## gaseous V(NMe2)3, name: tris(dimethylamido)vanadium
B2GP-PLYP-D3(BJ)//ωB97X-D3(BJ) results
remark: not checked against measurements; spin-contaminated
vertical ionization energy: 6.88 eV
IE_ad: 5.78 eV

## gaseous AlH(NH2), name: amidohydridoaluminium
B2GP-PLYP-D3(BJ)//ωB97X-D3(BJ) results
remark: not checked against measurements
vertical ionization energy: 7.73 eV
IE_ad: 6.82 eV
electron affinity (vertical): 0.53 eV
electron affinity (adiabatic): 0.84 eV
anion vertical electron detachment energy (VEDE): 1.12 eV

## gaseous Ru(EtCp)(CO)2, name: dicarbonyl(ethylcyclopentadienyl)ruthenium
B2GP-PLYP-D3(BJ)//ωB97X-D3(BJ) results
remark: not checked against measurements
vertical ionization energy: 6.93 eV
adiabatic ionization potential with rearrangement of the cation: 6.61 eV
electron affinity (vertical): 1.61 eV
electron affinity (adiabatic): 2.11 eV
anion vertical electron detachment energy (VEDE): 2.62 eV

## gaseous SeOCl2, name: dichlorooxoselenium
CCSD(T)//ωB97X-D3(BJ) results
remark: not checked against measurements
vertical ionization energy: 11.14 eV
IE_ad: 10.91 eV
electron affinity (vertical): 0.81 eV
anion vertical electron detachment energy (VEDE): 4.29 eV

## gaseous Rh(O)H2, name: dihydridooxorhodium
PBE0-D3(BJ)//ωB97X-D3(BJ) results
remark: not checked against measurements
vertical ionization energy: 9.36 eV
adiabatic ionization potential with rearrangement of the cation: 8.62 eV
electron affinity (vertical): 1.79 eV
electron affinity (adiabatic): 1.95 eV
anion vertical electron detachment energy (VEDE): 2.04 eV

## gaseous CF3CH2I, name: 1,1,1-trifluoro-2-iodoethane
r2SCAN-D4//ωB97X-D3(BJ) results
remark: this method's mean absolute error is over its lab check's limit
vertical ionization energy: 9.81 eV

## gaseous TaO2(OH), name: hydroxodioxotantalum
B2GP-PLYP-D3(BJ)//ωB97X-D3(BJ) results
remark: not checked against measurements
vertical ionization energy: 10.61 eV
IE_ad: 10.06 eV
electron affinity (vertical): 2.13 eV
electron affinity (adiabatic): 2.27 eV
anion vertical electron detachment energy (VEDE): 2.43 eV

## gaseous Hf(NEt2), name: (diethylamido)hafnium
CCSD(T)//ωB97X-D3(BJ) results
remark: not checked against measurements; spin-contaminated
vertical ionization energy: 5.91 eV
IE_ad: 5.82 eV

## gaseous Hf(OMe)4(PH3), name: tetramethoxo(phosphine)hafnium
B2GP-PLYP-D3(BJ)//ωB97X-D3(BJ) results
remark: not checked against measurements
vertical ionization energy: 9.08 eV
adiabatic ionization potential with rearrangement of the cation: 7.54 eV

## gaseous SeMe(SiH3), name: methyl(silyl)selenium
r2SCAN-D4//ωB97X-D3(BJ) results
remark: not checked against measurements
vertical ionization energy: 8.67 eV
IE_ad: 8.46 eV
adiabatic electron affinity for forming the anion as weakly bound fragments: 0.27 eV
vertical detachment energy of the anion (weakly bound fragments): 2.66 eV

## gaseous GaMe(SMe), name: (methanethiolato)(methyl)gallium
PBE0-D3(BJ)//ωB97X-D3(BJ) results
remark: not checked against measurements
vertical ionization energy: 7.37 eV
IE_ad: 6.39 eV
electron affinity (vertical): 1.04 eV
electron affinity (adiabatic): 1.52 eV
anion vertical electron detachment energy (VEDE): 1.85 eV

## gaseous Nb(NMe2)3, name: tris(dimethylamido)niobium
PBE0-D3(BJ)//ωB97X-D3(BJ) results
remark: not checked against measurements
vertical ionization energy: 5.84 eV
IE_ad: 5.06 eV

## gaseous ZrCp(NH2)3, name: triamido(cyclopentadienyl)zirconium
B2GP-PLYP-D3(BJ)//ωB97X-D3(BJ) results
remark: not checked against measurements
vertical ionization energy: 8.53 eV
IE_ad: 7.76 eV

## gaseous Si(NEtMe)(OMe)3, name: (ethylmethylamino)trimethoxysilane
ωB97M-V//ωB97X-D3(BJ) results
remark: not checked against measurements
vertical ionization energy: 8.33 eV
IE_ad: 7.61 eV

## gaseous TaHCl, name: chlorohydridotantalum
r2SCAN-D4//ωB97X-D3(BJ) results
remark: not checked against measurements; a ground state's spin is unsure
vertical ionization energy: 7.77 eV
IE_ad: 7.45 eV
electron affinity (vertical): 1.05 eV
electron affinity (adiabatic): 1.09 eV
anion vertical electron detachment energy (VEDE): 1.34 eV

## gaseous GaCl(NMe2), name: chloro(dimethylamido)gallium
PBE0-D3(BJ)//ωB97X-D3(BJ) results
remark: not checked against measurements
vertical ionization energy: 8.32 eV
IE_ad: 7.24 eV
electron affinity (vertical): 1.63 eV
electron affinity (adiabatic): 2.28 eV
anion vertical electron detachment energy (VEDE): 2.81 eV